DFT results

r2SCAN+rVV10 gives a freestanding (001)-oriented Hf0.5Zr0.5O2 thin film 4 cation layers thick, cut from the ferroelectric orthorhombic Pca2_1 phase (c-axis polarization, alternating hafnium and zirconium planes, uptake of 2 H2O per face, negative face gaining 1 H⁺ from the positive face, both per 26 Å² cell) (remark: not checked against measurements) a polar displacement in the film's middle as a share of the bulk's (along the bulk's direction) of 107 %, a polar displacement of the cations relative to the anions in the film's middle (in-plane magnitude) of 0.007 Å and a polar displacement of the cations relative to the anions in the film's middle (toward the positive face) of 0.309 Å.